Simulation summary

With PBE+D3(BJ), we obtain for indium incorporated on the tantalum sublattice in WTaS3Se [P3m1] (substituted fraction x = 1/4) a DOS near EF (about ±0.4 eV) of 0.241 states/eV per atom.
Calculations on Ga2PSb [R3m] with r2SCAN yield a DOS near EF (about ±0.4 eV) of 0.038 states/eV per atom.
Calculations on neutral interstitial gallium in Ga2AsBi [R3m] (28-site supercell) with LDA yield a DOS near EF (about ±0.4 eV) of 0.151 states/eV per atom.
With PBEsol, we obtain for silver incorporated on the copper sublattice in CuPtCo [P3m1] (x_Ag = 11.1%) a DOS near EF (about ±0.4 eV) of 0.985 states/eV per atom, a spin polarization near the Fermi level of -62.71 %, a net μ_spin per cell of 17.29 Bohr magnetons and a max. atomic spin moment ms of 1.753 Bohr magnetons.
Calculations on gold incorporated on the cobalt sublattice in Al3Co [P4/mmm] (substituted fraction x = 1/8) with r2SCAN+rVV10 yield a DOS near EF (about ±0.4 eV) of 0.421 states/eV per atom.
Calculations on titanium incorporated on the hafnium sublattice in NbHfC2 [Pmmm] (+0.8% biaxial strain in the (100) plane (cubic {110}), 1 in 8 substituted) with PBE yield a DOS near EF (about ±0.4 eV) of 0.291 states/eV per atom.
Calculations on AlAg [P-6m2] with PBEsol yield a DOS near EF (about ±0.4 eV) of 0.228 states/eV per atom.
Calculations on GeSiC [C2/m] with GFN1-xTB (tight binding) yield a DOS near EF (about ±0.4 eV) of 0.106 states/eV per atom.
With rev-vdW-DF2, we obtain for zinc incorporated on the silicon sublattice (next to 6 Ni and 3 Pd) in NiPdSi [P31m] (substituted fraction x = 1/9) a DOS near EF (about ±0.4 eV) of 0.376 states/eV per atom.
Calculations on zinc incorporated on the platinum sublattice in L12 Ni3Pt (substituted fraction x = 1/8) with PBE yield a DOS near EF (about ±0.4 eV) of 1.501 states/eV per atom, a spin polarization near the Fermi level of -52.50 %, a net μ_spin per cell of 16.9 Bohr magnetons and a max. atomic spin moment ms of 0.634 Bohr magnetons.
Calculations on C15 HfZn2 [Fd-3m] with PBEsol (remark: doubtful: the average over energy may be far from the value at the Fermi level itself, and can even change the other way) yield a DOS near EF (about ±0.4 eV) of 0.904 states/eV per atom.
With PBEsol, we obtain for mercury incorporated on the indium sublattice (next to 4 Sb) in Ga4In2PSb5 [Pm] (substituted fraction x = 1/4) a DOS near EF (about ±0.4 eV) of 0.154 states/eV per atom.
Calculations on CaAsP2 [C2/m] with PBEsol yield a DOS near EF (about ±0.4 eV) of 0.113 states/eV per atom and an excess enthalpy over a mechanical mixture of C2/m CaAs3 and C2/m CaP3 of 38.41 meV per atom.
With PBE, we obtain for a neutral aluminum vacancy (12-fold site) in Al11La3 [C2/m] (28-site supercell) a DOS near EF (about ±0.4 eV) of 0.352 states/eV per atom.
Calculations on Fe2Li2PAs [P4mm] with PBEsol yield a DOS near EF (about ±0.4 eV) of 0.537 states/eV per atom.
Calculations on a neutral silicon vacancy (9-fold site) in Sr5Si3 [I4/mcm] (32-site supercell) with PBEsol yield a DOS near EF (about ±0.4 eV) of 0.456 states/eV per atom.